Calculated properties

A surface Co atom (bonded to H and 9 Co, and to C of the adsorbate; 0.1 Å above the adsorbate-free surface's top heavy atom) beside reacted RuCp2 (split into C10H9Ru (on Co) and H (on Co)) on clean Co(0001) (coverage 1.19 per nm²) was studied in r²SCAN+rVV10 (remark: other products may be lower), where its d_Co-H equals 1.78 Å, its shortest Co–Co bond equals 2.45 Å, its Co-Co bond length (max) equals 2.50 Å and its d(Co–C_ads) equals 2.22 Å. Within r²SCAN+rVV10, a surface Co atom (bonded to H and 7 Si; 0.5 Å below the adsorbate-free surface's top heavy atom) beside reacted SiHMe3 (split into C3H9Si (on Co) and H (on Co and Si)) on clean CoSi2(111) surface with Si–Co–Si trilayer termination (coverage 0.91 per nm²) (remark: other products may be lower) is found to have a d_Co-H of 1.60 Å, a smallest bonded Co–Si distance of 2.24 Å and a Co-Si bond length (max) of 2.37 Å.